Computed values

At the r²SCAN level, MoNi4Pt3 [Immm] shows a density of electronic states at ε_F of 1.26 per eV per atom.
At the r²SCAN level, La3Pd [Pnma] shows a density of electronic states at ε_F of 0.95 per eV per atom.
According to r²SCAN, Mn2Pd4AlSn [R-3m] has a density of electronic states at ε_F of 0.33 per eV per atom.
According to r²SCAN, Sc4Pd3Ga [R-3m] has a density of electronic states at ε_F of 0.52 per eV per atom.
At the r²SCAN level, Cu5Ga3 [Cmcm] shows a density of electronic states at ε_F of 0.18 per eV per atom.
According to r²SCAN, ZrTi4In3 [P4/mmm] has a density of electronic states at ε_F of 0.72 per eV per atom.
At the r²SCAN level, LaRhIrAl5 [Imm2] shows a density of electronic states at ε_F of 0.42 per eV per atom.
According to r²SCAN, V5Ge3 [I4/mcm] has a density of electronic states at ε_F of 0.34 per eV per atom.
At the r²SCAN level, Co2RuAl3 [P4/mmm] shows a density of electronic states at ε_F of 0.29 per eV per atom.
According to r²SCAN, EuPdGa3 [Cmcm] has a density of electronic states at ε_F of 0.40 per eV per atom.
According to r²SCAN, LiLaSn2 [Cmcm] has a density of electronic states at ε_F of 0.26 per eV per atom.
At the r²SCAN level, Au5Al2Sn2 [P-1] shows a density of electronic states at ε_F of 0.35 per eV per atom.
According to r²SCAN, LaScIr [Pnma] has a density of electronic states at ε_F of 0.94 per eV per atom.
According to r²SCAN, Ba3In2Ga2 [Immm] has a density of electronic states at ε_F of 0.19 per eV per atom.
At the r²SCAN level, Ca5Ge2Si [I4/mcm] shows a density of electronic states at ε_F of 0.21 per eV per atom.
At the r²SCAN level, La4Zn2N [C2/m] shows a density of electronic states at ε_F of 0.76 per eV per atom.